Formula	System	Method	Length of the new silicon–hydrogen bond in the reaction product [angstrom]
OH-terminated SiO2(101) (α-cristobalite, single silanols, 4.9 OH nm⁻²)	etch step (*NH)2(*O)SiF + H(g) → (*NH)2SiHF + *O• (H• breaking the Si-O back bond, from the Si side; NH in place of two of the site's O neighbours), simulation box with 1.63 nm² in-plane area	r2SCAN+rVV10	1.48